r²SCAN gives a neutral vacancy on the gallium sublattice (site 6 of 7) in Ga₇N₂P₃As₂ in P1 (cell size N_atoms = 28) (remark: doubtful: the moment doesn't fit the electron count, so bands are partly filled on this k-mesh) a net spin moment of the cell of 0.554 μB and a largest spin moment on one atom of 0.168 μB.
N12 predicts that substitutional silver on the silicon site in eulytine (bismuth orthosilicate) (1 in every 6 substituted) has a net spin moment of the cell of 0.999 μB and a largest spin moment on one atom of 0.076 μB.
Hartree-Fock gives substitutional tellurium on the tantalum site in trirutile VTa₂O₆ (1 in every 8 substituted) (remark: not the ground state; doubtful: the moment doesn't fit the electron count, so bands are partly filled on this k-mesh) a net spin moment of the cell of 12 μB and a largest spin moment on one atom of 2.516 μB.
TASK predicts that substitutional nickel on the arsenic site in AsOF in Cc (1 in every 12 substituted) has a net spin moment of the cell of 2.994 μB and a largest spin moment on one atom of 2.024 μB.
r²SCAN+rVV10 gives Ge substituting for B in LiBC4N4 in P-43m (1 in 4) a net spin moment of the cell of 1 μB and a largest spin moment on one atom of 0.043 μB.
r²SCAN+rVV10 predicts that a neutral iodine interstitial in SrHOI in P6₃mc (cell size N_atoms = 32) has a net spin moment of the cell of 1 μB and a largest spin moment on one atom of 0.345 μB.
r²SCAN predicts that neutral antisite cobalt on the tantalum sublattice (site 2 of 2) in Co₁₂NbTa₃ in P6̄m2 (cell size N_atoms = 48) (remark: doubtful) has a net spin moment of the cell of 28.03 μB.
r²SCAN+rVV10 predicts that substitutional cesium on the potassium site (9-fold site) in Ruddlesden-Popper Ni₂K₃F₇ (1 in every 6 substituted) (remark: not the ground state) has a net spin moment of the cell of 8 μB and a largest spin moment on one atom of 1.776 μB.
LDA predicts that neutral antisite selenium on the chromium sublattice (site 1 of 3) in pseudo-hollandite Cr₅TlSe₈ (cell size N_atoms = 28) has a net spin moment of the cell of 28 μB and a largest spin moment on one atom of 3.380 μB.
AM05 predicts that a neutral vacancy on the oxygen sublattice in Cu₂Sr₅O₈ in I4/mmm (cell size N_atoms = 45) (remark: doubtful) has a net spin moment of the cell of 0.290 μB and a largest spin moment on one atom of 0.347 μB.
LDA gives a neutral hydrogen interstitial defect in PbCoO₆At in P312 (cell size N_atoms = 27) (remark: doubtful: the moment doesn't fit the electron count, so bands are partly filled on this k-mesh) a net spin moment of the cell of 0.852 μB and a largest spin moment on one atom of 0.449 μB.
PBEsol predicts that substitutional rhodium on the germanium site in cristobalite-type germanium dioxide in P4₁2₁2 (1 in every 8 substituted) has a net spin moment of the cell of 1 μB and a largest spin moment on one atom of 0.609 μB.
PBEsol+SOC predicts that substitutional cerium on the lanthanum site (site 2 of 2) in NbLa₂NaO₆ in R3 (1 in every 6 substituted) has a net spin moment of the cell of 0.963 μB, a largest spin moment on one atom of 0.834 μB and a largest orbital moment on one atom, in size of 0.532 μB.
HSE03 predicts that substitutional sulfur on the nitrogen site in PdMn₇N₂ in P4/mmm (1 in every 8 substituted) (remark: doubtful) has a net spin moment of the cell of 107.6 μB.
EV93 gives S substituting for O (site 2 of 2) in KH4MnO2Cl3 in P-1 (1 in 8) a net spin moment of the cell of 19.98 μB and a largest spin moment on one atom of 4.514 μB.
PBEsol predicts that Au₂K₈TeCl₅ in Cmmm (far configuration) has a net spin moment of the cell of 2 μB and a largest spin moment on one atom of 0.636 μB.